Computed values

When the net reaction TiF4(g) + 3SiH3CH3(g) = TiSi2(s) + SiF4(g) + 3H2(g) + 3CH4(g) is calculated with optB88-vdW//rev-vdW-DF2 (remark: this method missed its lab check, putting depositions too far uphill), the electronic energy of reaction is -1.79 eV, the ΔG at 200 °C with each gas at 1 bar is -2.90 eV, the ΔG at 300 °C with each gas at 1 bar is -3.15 eV and the ΔG at 400 °C with each gas at 1 bar is -3.39 eV.